DFT results

Q: What does AM05 give for hexagonal Ni3Si2Y (P6/mmm, No. 191)?
A: The cell volume per atom is 13.5 A^3/atom.

Q: What does PET-OMAD-S (machine-learned potential) give for rhombohedral C4GeTa2Ti (R3m, No. 160) (remark: without LO-TO splitting)?
A: The top zone-centre optical mode is 707 cm-1.

Q: What does vdW-DF-cx give for Ba2CdSeO6 (Fm-3m)?
A: The calculated electronic band gap is 0.00 eV.

Q: What does GGA-PBEsol give for orthorhombic Ge2Sc7Te2 (Imm2, No. 44) (ε_[001] = +0.75%, uniaxial)?
A: The cell volume per atom is 21.7 A^3/atom.

Q: What does HSE06+D3 give for TiBr2Cl (Amm2) (+1% biaxial strain in the (100) plane)?
A: The lattice constant a is 5.874 angstrom, the lattice parameter b is 11.56 angstrom, the length of lattice vector c is 6.823 angstrom, the volumetric mass density is 3.487 g cm⁻³, the mean distance to the closest neighbouring atom is 2.465 angstrom and the minimum first-shell coordination distance d_min of Br is 2.504 angstrom.

Task: estimate the MACE-MPA-0 (machine-learned potential) result for monoclinic CoSn (C2/m, No. 12).
Answer: cell volume per atom 16.4 A^3/atom

Q: What does r2SCAN meta-GGA give for orthorhombic Ag4La3Pd4 (Immm, No. 71)?
A: The electronic DOS in a window of about ±0.4 eV centered on the Fermi energy is 0.468 states/eV per atom, the modulus of rigidity (Hill average) is 19.01 GPa, the Young's modulus E in the Hill approximation is 53.17 GPa, the ν_H is 0.399, the longitudinal acoustic velocity (polycrystalline average) is 3.593 km s⁻¹ and the transverse acoustic velocity v_T in polycrystalline form is 1.474 km s⁻¹.

Q: What does rVV10 give for Fe7Cu (Fm-3m)?
A: The electronic DOS in a window of about ±0.2 eV centered on the Fermi energy is 1.304 states/eV per atom, the electron spin polarization in an energy window around E_F is -29.31 % and the highest spin magnetic moment among all atomic sites is 2.473 μB.